Calculated properties

Task: estimate the r2SCAN on HSE06 geometries result for Zr on Hf's site next to interstitial N in monoclinic HfO2 (P21/c) (charge 0, spin 1/2, about C1 symmetry) (remark: this charge is never the stable one).
Answer: spin population summed over all Hf atoms -0.01 electrons, spin population summed over all N atoms 0.68 electrons, spin population summed over all O atoms 0.33 electrons and spin population summed over all Zr atoms 0.01 electrons